Computed values

tetragonal LuThO₃Br (P4/nmm, no. 129) | r2SCAN meta-GGA | electronic dielectric constant 4.29
tetragonal AcTeSe (P4bm, no. 100) | r²SCAN+rVV10, for the best-conducting or the mean polarisation (remark: above a zero of ε1 at 0.25 eV that is too damped to count) | lowest plasmon energy for the electric field along the most conductive direction or averaged over directions 2.40 eV
Th3Pd5 (P-62m) | r2SCAN meta-GGA | electron velocity at the Fermi level 4.18 10⁵ m/s
CsTlSb2O4 (C2) | HSE06 hybrid DFT | theoretical electronic band gap 3.0 eV
rhombohedral NaLi₃I₄ (R3̄m, no. 166) | r²SCAN+rVV10 (remark: without LO-TO splitting) | top zone-centre optical mode 298 1/cm
Lu2S3 (Pnma) | r²SCAN+rVV10 | ε(0) 17
triclinic iodine trichloride (P1̄, no. 2) | r²SCAN+rVV10 with independent particles and HSE06's gap, at 589 nm | birefringence at 589 nm (if below the direct band gap) 1.012 | sub-direct-gap refractive index n(589 nm) 2.37
YPd3Si2 (Imma) | r2SCAN meta-GGA | E_f -0.8 eV per atom
tetragonal CaOsH₈ (P422, no. 89) | r2SCAN meta-GGA | net spin moment 0.0 μB per atom
trigonal La₂PtO₂ (P3̄m1, no. 164) | r2SCAN meta-GGA | theoretical electronic band gap 1.9 eV
rhombohedral MgCdO₂ (R3̄m, no. 166) | r²SCAN, averaged at 300 K | average effective mass of holes 1.34 m_e
orthorhombic LiNb₂O₅ (Cmcm, no. 63) | r2SCAN meta-GGA | lowest plasma energy ħω_p over all polarisations 0.25 eV | planar-surface α_s 64 % | localized surface plasmon resonance quality factor −ε_1/ε_2 at 633 nm 0.00 | reflectance at 633 nm 49 % | T_vis (daylight, 10 nm thick film) 96 % | reflectance contrast between polarisations at 633 nm 58 points
chalcopyrite CdSnP2 (I-42d) | HSE06+D3 | volume per atom 24 Å³ per atom
tetragonal HgCdSiTe₄ (I4̄, no. 82) | HSE06, on the structure from r²SCAN+rVV10, of the electrons alone, at long wavelengths | index of refraction calculated with HSE06 2.844 | HSE06 birefringence 0.017
stannite Cu₂ZnSiTe₄ (I4̄2m, no. 121) | r²SCAN+rVV10 | crystal density 5.80 g cm⁻³ | energy above the lowest-energy combination of other phases 9 meV per atom | cohesion energy 3.30 eV per atom [lab value: density = 5.77 g/cm³ (stannite, 300 K, X-ray)]
TiNb4MoSn2 (P-4m2) | r2SCAN meta-GGA | volume per atom 18 Å³ per atom